Simulation summary

gaseous Fe(C2Me2)(CO)3, name: (2-butyne)tricarbonyliron / r2SCAN-D4//ωB97X-D3(BJ) (remark: not checked against measurements; a ground state's spin is unsure) / adiabatic ionization energy: 8.01 eV
H_i near the o-Hf₀.₅Zr₀.₅O₂(100)/a-SiO₂ interface, 2.7 Å into the amorphous SiO2 from interface 2, bonded to 1 O at charge +1, bonded to 1 Si + 1 Zr at charge -1, Fermi level at the VBM of orthorhombic Hf0.5Zr0.5O2, against H2 molecules / HSE06 (remark: one site in one model; not checked against measurements) / formation energy (charge +1): -4.27 eV / formation energy (charge 0): 2.27 eV
gas-phase ion-pair dissociation e⁻ + CoF(OH) → Co(OH)⁺ + F⁻ + e⁻ / B2GP-PLYP-D3(BJ)//ωB97X-D3(BJ) (remark: not checked against measurements; an electronic state is unsure) / thermochemical threshold energy at 0 K: 9.99 eV
the gas-phase reaction SbBr3 + HF → SbFBr2 + HBr / transition-state theory on CCSD(T)//PBE0-D3(BJ) (remark: not checked against measurements; the barrier from the reactants' complex may be much higher) / log10 of the rate per molecule in s⁻¹ under 100 Pa of the co-reactant (200 °C): -4.7 / log10 of the rate per molecule in s⁻¹ under 100 Pa of the co-reactant (300 °C): -3.4 / log10 of the rate per molecule in s⁻¹ under 100 Pa of the co-reactant (400 °C): -2.4